{"formula": "a-InGaZnO4 obtained at a quenching rate of 3 K ps⁻¹", "case": "O atom (bonded to 2 In and 1 Ga; 2.93 Å from the defect) at interstitial H (charge -1; as H on metal; nearest metals Ga at 1.7 Å, Zn at 1.9 Å, Ga at 2.4 Å, Ga at 2.6 Å and Ga at 3.2 Å)", "xc": "r²SCAN", "remark": "not checked against measurements; a learned potential made the glass; usually not the lowest form at this charge; without the cell's charged background, about 0.2 eV higher per unit of positive charge; with the core hole its sign may differ", "initial-state O 1s binding-energy shift (relative to its element's mean in the defect-free film) [eV]": -0.32, "initial-state O 1s binding-energy shift (relative to the same atom without the defect) [eV]": -0.22}
{"formula": "diamond-cubic Ge", "sg": "Fd-3m", "case": "P on Ge's site, in its lowest form at each charge", "xc": "DD-r²SCAN", "relaxation volume (charge +1, Fermi level at the valence band top) [Å³]": -3.1, "relaxation volume (charge +1, Fermi level at the conduction band bottom) [Å³]": 4.7, "slope of the formation energy with tensile biaxial strain in the (001) plane (charge +1, Fermi level at the valence band top) [meV/%]": 18, "slope of the formation energy with tensile strain under uniaxial stress along [110] (charge +1, Fermi level at the valence band top) [meV/%]": 9}
{"formula": "alpha-alumina", "sg": "R-3c, No. 167", "case": "(V_O–Cl_O) defect complex, charge 0, spin 1/2, about C1 symmetry, nucleus: Al with 2 O at 1.85 to 1.93 Å and 1 Cl at 2.27 Å, with the most spin", "xc": "PBEsol on HSE06 geometries", "quadrupole coupling eQVzz/h of ²⁷Al [MHz]": 14.0, "net spin on the atom (in its Voronoi cell) [electrons]": 0.267}
{"formula": "adsorbed CF on bare Ru(0001)", "case": "not dissociated, surface concentration 0.99E14 cm-2", "xc": "rev-vdW-DF2", "shortest bond from adsorbate C to surface Ru [Å]": 2.02}